| compound | symmetry | system | method | remark | result |
|---|---|---|---|---|---|
| CsH | Pm-3m | +3% biaxial strain in the (111) plane | PET-OMAD-S (machine-learned potential) | - | energy relative to the unstrained structure 3.203 meV per atom; mean in-plane stress σ∥ (positive = tensile) 0.637 GPa |
| C10H10Br4N2Pt | C2/m | +3% shear strain between [001] and [010] | r²SCAN+D3(BJ) | - | energy relative to the unstrained structure 0.015 meV per atom; shear stress component 0.010 GPa |
| Cd5S3Se2 | Immm | +2.25% shear strain between [001] and [100] | r²SCAN | - | energy relative to the unstrained structure 1.354 meV per atom; shear stress component 0.898 GPa |
| La4SnSe3 | I4/mmm | -2.25% uniaxial strain along [110] | PET-OMat-S (machine-learned potential) | - | energy relative to the unstrained structure 2.858 meV per atom; applied uniaxial stress (σ > 0 for tension) -1.339 GPa |
| Ag5Cu3 | I4mm | -1% uniaxial strain along [100] | EAM (force field) | - | energy relative to the unstrained structure 0.300 meV per atom; applied uniaxial stress (σ > 0 for tension) -0.624 GPa |
| HfZrMo4O16 | C2 | -0.5% biaxial strain in the (001) plane | PET-OMAD-S (machine-learned potential) | - | energy relative to the unstrained structure 0.353 meV per atom; mean in-plane stress σ∥ (positive = tensile) -0.925 GPa |
| zinc-blende SiGe | - | +2% uniaxial strain along [001], other dimensions held | PET-OMat-S (machine-learned potential) | - | energy relative to the unstrained structure 3.517 meV per atom; applied uniaxial stress (σ > 0 for tension) 2.529 GPa |
| ZrTe5 | Cmcm | +2.25% shear strain between [001] and [010] | r²SCAN+D3(BJ) | - | energy relative to the unstrained structure 0.110 meV per atom; shear stress component 0.047 GPa |
| MnZrO3 | R3c | -0.75% biaxial strain in the (0001) plane | PET-OMat-S (machine-learned potential) | - | energy relative to the unstrained structure 1.267 meV per atom; mean in-plane stress σ∥ (positive = tensile) -2.151 GPa |
| orthorhombic SrMoO3 | - | -0.75% uniaxial strain along [001] | HSE06 | - | energy relative to the unstrained structure 0.451 meV per atom; applied uniaxial stress (σ > 0 for tension) -1.577 GPa |
| Hf6CN5 | C2/m | -1.6% uniaxial strain along [010] | MACE-MPA-0 (machine-learned potential) | - | energy relative to the unstrained structure 3.638 meV per atom; applied uniaxial stress (σ > 0 for tension) -6.261 GPa |
| KCdCrBr6 | P312 | -0.5% biaxial strain in the (0001) plane | SevenNet-l3i5 (machine-learned potential) | - | energy relative to the unstrained structure 0.196 meV per atom; mean in-plane stress σ∥ (positive = tensile) -0.183 GPa |
| Ga3AlP2As2 | Fmm2 | +0.5% biaxial strain in the (100) plane | PET-MAD-S 1.6+D3(BJ) (machine-learned potential) | - | energy relative to the unstrained structure 0.577 meV per atom; mean in-plane stress σ∥ (positive = tensile) 0.825 GPa |
| Pd2In3 | P-3m1 | -1.2% biaxial strain in the (0001) plane | r²SCAN | doubtful | energy relative to the unstrained structure 3.614 meV per atom |
| Ba2IrAu | R3m | +1.2% biaxial strain in the (0001) plane | SevenNet-l3i5 (machine-learned potential) | - | energy relative to the unstrained structure 3.920 meV per atom; mean in-plane stress σ∥ (positive = tensile) 1.310 GPa |
| MgGeO3 | P21/m | -3% uniaxial strain along [010] | MACE-MPA-0+D3(BJ) (machine-learned potential) | - | energy relative to the unstrained structure 9.008 meV per atom; applied uniaxial stress (σ > 0 for tension) -7.906 GPa |
| A15 Zr3Au | - | -1% biaxial strain in the (110) plane | EAM (force field) | - | energy relative to the unstrained structure 1.111 meV per atom; mean in-plane stress σ∥ (positive = tensile) -0.774 GPa |
| Mg2ZnAs2 | Ibam | +3% uniaxial strain along [001], other dimensions held | r²SCAN | - | energy relative to the unstrained structure 4.408 meV per atom; applied uniaxial stress (σ > 0 for tension) 2.335 GPa |
| nine-layer rhombohedral BaRuO3 | - | -1% biaxial strain in the (0001) plane | SevenNet-0 (machine-learned potential) | - | energy relative to the unstrained structure 1.565 meV per atom; mean in-plane stress σ∥ (positive = tensile) -1.774 GPa |
| K2In2S3Te | C2 | -1% biaxial strain in the (010) plane | r²SCAN | - | energy relative to the unstrained structure 0.919 meV per atom; mean in-plane stress σ∥ (positive = tensile) -0.426 GPa |
| CaSb | P63/mmc | +3% biaxial strain in the (0001) plane | LAK | doubtful: the k-mesh, or the interpolation on it, may be too coarse | energy relative to the unstrained structure 13.64 meV per atom; mean in-plane stress σ∥ (positive = tensile) 1.965 GPa |
| NiAs-type AlP | P63/mmc | -1.5% biaxial strain in the (11-20) plane | PET-OMAD-S (machine-learned potential) | - | energy relative to the unstrained structure 3.938 meV per atom; mean in-plane stress σ∥ (positive = tensile) -2.792 GPa |
| Zn5HgSe3Te3 | P3m1 | +2.25% shear strain between [11-20] and [1-100] | PBEsol | - | energy relative to the unstrained structure 0.889 meV per atom; shear stress component 0.485 GPa |
| YScN2 | C2/m | -1.5% uniaxial strain along [010] | r²SCAN | - | energy relative to the unstrained structure 3.276 meV per atom; applied uniaxial stress (σ > 0 for tension) -5.180 GPa |
| Cd4HgSe2Te3 | R3m | +3.6% uniaxial strain along [11-20], other dimensions held | MACE-MPA-0 (machine-learned potential) | - | energy relative to the unstrained structure 7.484 meV per atom; applied uniaxial stress (σ > 0 for tension) 1.911 GPa |
| Co2RhNi2Al5 | Amm2 | -1% biaxial strain in the (010) plane | PET-OMat-S (machine-learned potential) | - | energy relative to the unstrained structure 2.728 meV per atom; mean in-plane stress σ∥ (positive = tensile) -3.656 GPa |
| Cd3HgS2Se2 | R3m | +1.6% biaxial strain in the (11-20) plane | PET-OMat-S (machine-learned potential) | - | energy relative to the unstrained structure 3.482 meV per atom; mean in-plane stress σ∥ (positive = tensile) 1.227 GPa |
| TaAs | I41md | -1% uniaxial strain along [100] | r²SCAN | - | energy relative to the unstrained structure 1.047 meV per atom; applied uniaxial stress (σ > 0 for tension) -1.901 GPa |
| TaNi3 | Pmmn | -1.5% biaxial strain in the (001) plane | PET-OMAD-S (machine-learned potential) | - | energy relative to the unstrained structure 6.686 meV per atom; mean in-plane stress σ∥ (positive = tensile) -6.230 GPa |
| MgZnO2 | C2/m | +3% biaxial strain in the (001) plane, other dimensions held | rigid-ion Morse (force field) | - | energy relative to the unstrained structure 20.51 meV per atom; mean in-plane stress σ∥ (positive = tensile) 10.92 GPa |
| RbYbSe2 | R-3m | +0.5% biaxial strain in the (0001) plane | r²SCAN | 4f levels left out | energy relative to the unstrained structure 0.398 meV per atom; mean in-plane stress σ∥ (positive = tensile) 0.436 GPa |
| Ge3SeTe2 | Pmmn | -1.2% uniaxial strain along [100] | PBEsol | - | energy relative to the unstrained structure 1.047 meV per atom; applied uniaxial stress (σ > 0 for tension) -1.049 GPa |